Calculated properties

- C dangling bond (backed by three C) near the SiO<sub>2</sub>/diamond(111) interface, 0.7 Å into the diamond from interface 1, total charge +1, reaction: C-H + H on an anion → bare C + H2: HISS (remark: one path at one site in one model; not checked against measurements) barrier for the forward reaction 3.57 eV, reverse barrier 0.30 eV, energy change of the reaction (products minus reactants) 3.28 eV
- elementary step MoO<sub>2</sub>I<sub>2</sub>* → MoO<sub>2</sub>I* + I* on CO-covered Mo(321) with 7.2 preadsorbed CO per nm², simulation cell of 1.11 nm² in the surface plane: optB88-vdW//rev-vdW-DF2 (remark: the same calculation in rev-vdW-DF2 missed its lab check on clean surfaces' barriers; the saddle has no imaginary mode on a rigid slab; the surface itself rearranges; the layer rearranges into a higher form than its reference, and a lower one may exist) transition-state energy relative to the gas-phase reactant -4.59 eV, difference in gas-referenced transition-state energy between the covered and clean surfaces (covered − clean) 2.11 eV
- the reaction Ni(Me-amd)2* + H* → Ni(Me-amd)* + HMe-amd* on Al/Ni-terminated NiAl(110) precovered with 11.0 H per nm², 1.64 nm² cell, HMe-amd: N,N'-dimethylacetamidine, Me-amd: N,N'-dimethylacetamidinate: rev-vdW-DF2 (remark: this method missed its lab check on clean surfaces' barriers; the barrier may be far too high, as the path may not begin at the reactant's lowest pose; the surface itself rearranges; the layer rearranges into a higher form than its reference, and a lower one may exist; the path's real top is probably higher; the barrier may be too low, as DFT didn't follow the whole path; a lower path may have been missed; only an estimate, as no saddle converged) ΔE‡ from the separately adsorbed reactants 2.41 eV
- indium monophosphide in F-43m, No. 216, Sn substituting for In at the In core of a 30° Shockley partial, Burgers vector 1/6⟨112⟩, line along ⟨110⟩, glide plane (111), core structure: glide set, with its core atoms paired along the line, one defect per 16.7 Å of line: HSE06 on r²SCAN geometries (remark: not checked against measurements) stable q (core site, E<sub>F</sub> 65% of the way from VBM to CBM) 1 e, stable q (bulk site, E<sub>F</sub> 65% of the way from VBM to CBM) 1 e